At the MS0 level, Ga2AlP2As (space group P3m1) (under biaxial strain of +2.4% in the (0001) plane) shows a strain energy per atom of 10.36 meV atom⁻¹ and an average in-plane stress (tensile positive) of 3.667 GPa.

According to rVV10, MgBiSbF12 (space group P1) (-1.5% biaxial strain in the (001) plane) (remark: without LO-TO splitting) has a maximum zone-center phonon frequency (no LO-TO splitting) of 639 1/cm.

At the PET-OMat-S (machine-learned potential) level, Zr2TiNbGe2 (space group P-4m2) (remark: without LO-TO splitting) shows a maximum zone-center phonon frequency (no LO-TO splitting) of 313 1/cm.

At the PBEsol+DMFT level, CaCuO2 (space group P4/mmm) shows a largest lasting magnetic moment of any d shell in the paramagnetic regime of 0.242 μB, a maximum instantaneous local moment of a d shell of 0.793 μB and a mass enhancement factor of 2.096.

According to PBEsol+DMFT, Zr2Ti3VO2 (space group Imm2) (under uniaxial strain of -1.2% in the [010] direction) has a largest lasting magnetic moment of any d shell in the paramagnetic regime of 0.354 μB, a maximum instantaneous local moment of a d shell of 1.949 μB and a mass enhancement factor of 1.230.

According to HSE06 hybrid DFT, Y2S (space group P4/nmm) (remark: doubtful: it includes the strain energy of another functional's geometry) has a heat of formation of -1.49 eV/atom.

According to MACE-MPA-0 (machine-learned potential), LiHfNO (space group P-6m2) (remark: without LO-TO splitting) has a maximum zone-center phonon frequency (no LO-TO splitting) of 532 1/cm.

At the r2SCAN+rVV10 level, V6Mo (space group R-3) (under biaxial strain of -1.5% in the (0001) plane) shows a volume of 13.4 A^3/atom.

At the PET-OMat-S (machine-learned potential) level, W2CoIrNi2Si6 (space group Fmm2) shows a GH of 62.17 GPa, an E_Hill of 166.4 GPa, a maximum phonon frequency at Γ (simulation cell) of 393.7 1/cm, an E_mix (ref. WCoNiSi3 and WIrNiSi3, both Pmm2) of 3.696 meV atom⁻¹, a polycrystalline Poisson's ratio ν (Hill average) of 0.338 and a longitudinal sound speed in the polycrystalline material of 5.445 km/s.

At the BLYP level, Sr2ZnO2Cl2 (space group I4/mmm) (remark: without LO-TO splitting) shows a maximum zone-center phonon frequency (no LO-TO splitting) of 443 1/cm.

According to WC, NbW3RuC5 (space group P3m1) has a density of states N(E) averaged over approximately EF ± 0.2 eV of 0.274 states/eV per atom.

According to DFT (PBEsol), Pd9AlIn2 (space group Immm) (under biaxial strain of +2.4% in the (001) plane) has a density of states N(E) averaged over approximately EF ± 0.4 eV of 0.597 states/eV per atom, a strain energy per atom of 8.684 meV atom⁻¹ and an average in-plane stress (tensile positive) of 3.483 GPa.

At the HSE06 hybrid DFT level, Mn4Pd4BiSb3 (space group P-43m) shows a magnetic moment of 1.43 Bohr magnetons per atom.

According to vdW-DF-cx+U, beta-HgS (space group F-43m) has a maximum phonon frequency at Γ (simulation cell) of 267.6 1/cm.

According to HSE06+D3(BJ), AuNO2F6 (space group P2/m) (at 0.5 GPa) has a volume of 13.3 A^3/atom.

At the DFT (PBEsol) level, AlB3P2As2 (space group P3m1) shows a frequency of the lowest Γ-point optical mode (negative values denote imaginary frequencies) of 63.49 1/cm.